Simulation summary

PET-OMat-S (machine-learned potential) run on Pb2FeTaO6 in Pmm2, +2% biaxial strain in the (010) plane (remark: not the ground state) finished: volume = 13.7 Å3/atom
LAK run on HfGeSi₂O₈ in Immm, No. 71, lattice fixed to that of HfSnSi₂O₈ finished: hole effective mass mh* harmonically averaged over directions = 1.638 m_0
GFN1-xTB (tight binding) run on B₄SbP₃ in P4̄3m, No. 215, (110) biaxial strain, ε = +3% finished: hole effective mass mh* harmonically averaged over directions = 0.195 m_0, strain energy per atom = 24.19 meV atom⁻¹, average in-plane stress (tensile positive) = 9.424 GPa
r²SCAN run on SnInLa₄Ge₄ in P4/m, No. 83 (remark: doubtful) finished: electronic DOS in a window of about ±0.2 eV centered on the Fermi energy = 0.450 states/eV per atom
SCAN run on MoNaSO in R3m, No. 160 finished: electronic DOS in a window of about ±0.2 eV centered on the Fermi energy = 0.372 states/eV per atom, ⟨vF⟩ = 4.810 10⁵ m/s
MACE-MPA-0 (machine-learned potential) run on CoFe₇ in C2/m, No. 12, uniaxial [001] strain of +3% finished: strain energy per atom = 10.07 meV atom⁻¹, uniaxial stress (tension positive) = 8.899 GPa
LDA run on Al₂AgTi in P4/mmm, No. 123, at a pressure of 4.5 GPa finished: volume = 14.8 Å3/atom
PBEsol run on low cristobalite (SiO₂) finished: energy per atom referenced to the P1 structure = -35.66 meV atom⁻¹